Computed values

formula  symmetry  system  method  softest optical mode frequency at q = 0 (negative if unstable) [cm-1]
Y₂BiO₂  I4/mmm  under biaxial strain of +2.4% in the (100) plane, other dimensions fixed  PBEsol  49.49
Au₂N₂C₂SO  Pm  -  r2SCAN+D3(BJ)  32.57
Cd₆S₂Te₃Se  P1  -  PBEsol  32.18
GaAl₂BN₄  P3m1  -  r²SCAN  132.6